First-principles data

We ran revPBE on Zn3Sc2Sb4 [P-43m, No. 215] (at 1 GPa) and found that its theoretical band gap Eg is 0.6 eV.
We ran DFT (PBE) on Hf2CaSrO6 [Fm-3m, No. 225] (remark: doubtful) and found that its hole effective mass (harmonic mean over directions) is 1.274 m_0.
We ran WC on Sn2PdLi [Fm-3m, No. 225] and found that its N(E) within ~0.2 eV of EF is 0.462 states/eV per atom, its ⟨vF⟩ is 7.935 10⁵ m/s, its G_VRH is 13.74 GPa, its modulus of elasticity (Hill average) is 38.95 GPa, its single-crystal elastic constant C11 is 90.35 GPa and its single-crystal elastic constant C12 is 73.62 GPa.
When AlGa3In2Sb6 [Pmm2, No. 25] (-1.2% biaxial strain in the (100) plane) is calculated with DFT (PBEsol), the unit cell dimension a is 4.464 Å, the lattice constant b is 13.14 Å, the unit-cell edge length c is 6.184 Å, the density is 5.477 g/cm^3, the avg. NN distance rNN is 2.670 Å and the min. In–1NN distance is 2.780 Å.
When IrTi2HfSi4 [Pm, No. 6] (+2.4% biaxial strain in the (001) plane, other dimensions held) is calculated with MACE-MPA-0 (machine-learned potential), the energy difference ΔE with respect to the unstrained lattice is 15.71 meV atom⁻¹ and the ⟨σ∥⟩ (tension positive) is 6.564 GPa.
We ran DFT (PBEsol) on platinum monogermanide [Pnma, No. 62] (on the lattice of NiGe) and found that its avg. NN distance rNN is 2.386 Å and its ⟨d⟩ from the Pt site to its 10 NNs is 2.551 Å.
When Ti2NbHfO8 [Cm, No. 8] (+1.6% biaxial strain in the (100) plane) is calculated with DFT (r2SCAN) (remark: doubtful), the N(E) within ~0.4 eV of EF is 0.266 states/eV per atom.
When Ag2InSn [P3m1] (+1.6% biaxial strain in the (0001) plane, other dimensions held) is calculated with DFT (PBEsol) (remark: doubtful), the N(E) within ~0.2 eV of EF is 0.382 states/eV per atom and the energy difference ΔE with respect to the unstrained lattice is 5.030 meV atom⁻¹.
We ran vdW-DF-C09 on Pb5Mg3O8 [Imm2, No. 44] (remark: doubtful: it relaxed to a cell whose proportions differ from the given one's by over 8%) and found that its mean atomic volume is 18 Å3/atom.
We ran hybrid DFT (HSE06) on bixbyite indium oxide [Ia-3, No. 206] and found that its theoretical minimum vertical band gap is 2.601 eV. In experiments on In2O3 (Ia-3), the band gap is 2.61 eV.
We ran DFT (PBE) on AlGaInAs3 [Imm2, No. 44] (-1.5% uniaxial strain along [010]) and found that its maximum first-shell In–neighbour separation r_max is 2.641 Å and its average lateral strain is 0.372 %.
When thulium vanadate [I41/amd, No. 141] is calculated with DFT (r2SCAN) (remark: 4f levels left out), the theoretical E_CBM − E_VBM over the mesh k-points only (may exceed the true Eg, taken as 0 if below 0.1 eV) is 3.05 eV.